Calculated properties

crystal & symmetry & system & method & remark & highest Γ-point phonon frequency [cm-1] \\
\hline
MgZnO2 & P3m1 & +0.5% biaxial strain in the (0001) plane & DFT-PBE & without LO-TO splitting & 512 \\
BiSbSTe2 & R3m & - & r²SCAN+D4 & without LO-TO splitting & 213 \\
Ir-Cu-Al compound IrCuAl3 & P3m1 & - & PET-OMat-S (machine-learned potential) & without LO-TO splitting & 366 \\
vanadium tantalum oxide VTaO4 & Cmc2_1 & - & PET-OMat-S (machine-learned potential) & not the ground state; without LO-TO splitting & 959 \\